Calculated properties

compound, space group, functional, remark, excess enthalpy over a mechanical mixture of Fm-3m LaYAl2 and Fm-3m LaYGa2 [meV atom⁻¹]
tetragonal Al3 Ga1 La2 Y2, P-4m2, revTPSS, doubtful: it includes the strain energy of another functional's geometry, 5.655